Calculated properties

Sr3ZrTiRuO9 (P3m1), -2.4% uniaxial strain along [0001] by MACE-MPA-0 (machine-learned potential) → E_strain 4.022 meV per atom, uniaxial tensile stress (negative in compression) -4.113 GPa